1. PdInSn [No. 216]: rev-vdW-DF2 formation enthalpy -0.40 eV atom⁻¹
2. NaAgSe [No. 216]: r2SCAN+D3(BJ) formation enthalpy -0.68 eV atom⁻¹
3. SnCd2Te3 [No. 40]: DFT (PBEsol) formation enthalpy -0.29 eV atom⁻¹
4. WV [Pm-3m]: DFT (PBEsol) formation enthalpy -0.08 eV atom⁻¹
5. TiRuAl6 [No. 123]: hybrid DFT (HSE06) formation enthalpy -0.43 eV atom⁻¹
6. Nb2Co5Rh [I4/mmm]: hybrid DFT (HSE06) formation enthalpy 0.17 eV atom⁻¹
7. Ti6Ga2BC [No. 12]: DFT (PBEsol) formation enthalpy -0.60 eV atom⁻¹
8. AgCuAl2 [No. 25]: hybrid DFT (HSE06) (remark: doubtful: it includes the strain energy of another functional's geometry) formation enthalpy -0.07 eV atom⁻¹